Computed values

With LAK on r2SCAN geometries, we obtain for a Zn atom (bonded to 4 O at 1.94 to 2.01 Å) (the higher in coupling of 2 such) in amorphous gallium-zinc oxide (1:5 Ga:Zn) (defect-free, quenched sample 5) (remark: such values missed their lab check; a learned potential made the glass) a C_Q (e²qQ/h) of ⁶⁷Zn of 16.7 MHz. With LAK on r2SCAN geometries, we obtain for a Zn atom (bonded to 4 O; to 5 O without the defect; 2.67 Å from the defect) at interstitial H (charge -1; as H on metal; nearest metals Zn at 1.7 Å, In at 2.0 Å, Zn at 2.7 Å, In at 2.8 Å and Zn at 2.9 Å) in amorphous In-Zn oxide (In:Zn = 1:2) (remark: such values missed their lab check; a learned potential made the glass; usually not the lowest form at this charge; includes a lasting rearrangement of the glass; the sign means little, as η is near 1) a C_Q (e²qQ/h) of ⁶⁷Zn of -18.5 MHz. Calculations on a Zn atom (with a share of the trapped electrons; neighbours O at 1.96, 2.03 and 2.24 Å; nearest metal Zn at 2.52 Å; 1.94 Å from the defect) at an O vacancy holding one H (charge -1; as H on metal; the missing O was bonded to 1 In and 3 Zn; nearest metals Zn at 1.7 Å, Zn at 1.9 Å, In at 2.1 Å, Zn at 2.6 Å and Zn at 2.9 Å) in amorphous indium-zinc oxide (1:5 In:Zn) with HSE06 on r2SCAN geometries (remark: such values missed their lab check; a learned potential made the glass; it may ionize in a larger cell; metals trap two of the electrons, and in HSE06 such forms are almost never as stable as charge +1) yield a C_Q (e²qQ/h) of ⁶⁷Zn of 19.5 MHz and an EFG tensor asymmetry of 0.66. Calculations on a Zn atom (bonded to 5 O; to 4 O without the defect; 3.00 Å from the defect) at an O vacancy (charge +2; the missing O was bonded to 4 Zn; nearest metals Zn at 1.9 Å, Zn at 2.1 Å, Zn at 2.4 Å, Zn at 3.0 Å and Zn at 3.3 Å) in amorphous Ga-Zn oxide (Ga:Zn = 1:2) with r2SCAN (remark: such values missed their lab check; a learned potential made the glass) yield a C_Q (e²qQ/h) of ⁶⁷Zn of -23.6 MHz and an EFG tensor asymmetry of 0.58. With LAK on r2SCAN geometries, we obtain for a Zn atom (bonded to 4 O; 3.73 Å from the defect) at an O vacancy holding one H (charge -1; as H on metal; the missing O was bonded to 1 In and 3 Zn; nearest metals Zn at 1.9 Å, Zn at 2.1 Å, Zn at 2.1 Å, In at 2.2 Å and Zn at 3.1 Å) in amorphous In-Zn oxide (In:Zn = 1:3) (remark: such values missed their lab check; a learned potential made the glass; it may ionize in a larger cell; metals trap two of the electrons, and in HSE06 such forms are almost never as stable as charge +1) a C_Q (e²qQ/h) of ⁶⁷Zn of 19.0 MHz. Calculations on a Zn atom (bonded to 5 O; 2.00 Å from the defect) at an O vacancy with one H 4.3 Å away (charge -1; as H on metal; the missing O was bonded to 2 In and 2 Zn; the metals nearest to the vacant site are In at 1.7 Å, Zn at 1.9 Å, Zn at 2.0 Å, Zn at 2.6 Å and Zn at 3.3 Å) in amorphous In-Ga-Zn oxide (In:Ga:Zn = 1:1:2) with LAK on r2SCAN geometries (remark: such values missed their lab check; a learned potential made the glass; it may ionize in a larger cell; metals trap two of the electrons, and in HSE06 such forms are almost never as stable as charge +1; includes a lasting rearrangement of the glass) yield a C_Q (e²qQ/h) of ⁶⁷Zn of -15.2 MHz. With r2SCAN, we obtain for a Zn atom (bonded to 3 O; 3.88 Å from the defect) at interstitial H (charge -1; as H on metal; nearest metals Ga at 1.6 Å, Zn at 1.9 Å, Zn at 3.1 Å, In at 3.2 Å and In at 3.3 Å) in amorphous mixed oxide of indium, gallium and zinc in the atomic proportions 2:1:3 (remark: such values missed their lab check; a learned potential made the glass; usually not the lowest form at this charge; includes a lasting rearrangement of the glass) a C_Q (e²qQ/h) of ⁶⁷Zn of 50.8 MHz and an EFG tensor asymmetry of 0.07. Calculations on a Zn atom (bonded to 4 O; 2.96 Å from the defect) at an O vacancy (charge +2; the missing O was bonded to 4 Zn; nearest metals Zn at 2.4 Å, Zn at 2.8 Å, Zn at 3.0 Å, Zn at 3.1 Å and Ga at 3.6 Å) in amorphous In-Ga-Zn oxide (In:Ga:Zn = 1:3:6) with HSE06 on r2SCAN geometries (remark: such values missed their lab check; a learned potential made the glass; includes a lasting rearrangement of the glass) yield a C_Q (e²qQ/h) of ⁶⁷Zn of -23.8 MHz. With HSE06 on r2SCAN geometries, we obtain for a Zn atom (bonded to 4 O; 2.66 Å from the defect) at an O vacancy holding one H (charge +1; as H on metal; the missing O was bonded to 3 In; nearest metals In at 1.9 Å, In at 2.3 Å, In at 2.6 Å, Zn at 3.3 Å and Zn at 3.3 Å) in amorphous indium-zinc oxide (1:1 In:Zn) (remark: such values missed their lab check; a learned potential made the glass; includes a lasting rearrangement of the glass) a C_Q (e²qQ/h) of ⁶⁷Zn of 22.2 MHz. With r2SCAN, we obtain for a Zn atom (bonded to 4 O; 2.50 Å from the defect) at interstitial H (charge +1; as a hydroxyl; nearest metals Ga at 2.4 Å, Zn at 2.5 Å, Ga at 2.6 Å, Zn at 3.1 Å and Zn at 3.1 Å) in amorphous gallium-zinc oxide (1:1 Ga:Zn) (remark: such values missed their lab check; a learned potential made the glass; includes a lasting rearrangement of the glass) a C_Q (e²qQ/h) of ⁶⁷Zn of 18.5 MHz and an EFG tensor asymmetry of 0.25. Calculations on a Zn atom (bonded to 4 O at 1.89 to 2.17 Å) in amorphous indium-zinc oxide (2:1 In:Zn) (defect-free, quenched sample 7) with LAK on r2SCAN geometries (remark: such values missed their lab check; a learned potential made the glass; the sign means little, as η is near 1) yield a C_Q (e²qQ/h) of ⁶⁷Zn of 28.2 MHz. Calculations on a Zn atom (neighbours O at 1.93, 2.01 and 2.08 Å; H at 1.58 Å; nearest metal Zn at 3.07 Å; 1.58 Å from the defect) at two interstitial H from a split H2 (charge 0; as one H on metal and a hydroxyl; the metals nearest to either H are Zn at 1.6 Å, Ga at 2.5 Å, Zn at 2.5 Å, Ga at 3.2 Å and In at 3.7 Å) in reduced-density amorphous InGaZnO4 (ρ = 4.75 g cm⁻³) with HSE06 on r2SCAN geometries (remark: such values missed their lab check; a learned potential made the glass; the sign means little, as η is near 1) yield a C_Q (e²qQ/h) of ⁶⁷Zn of 25.3 MHz and an EFG tensor asymmetry of 0.94.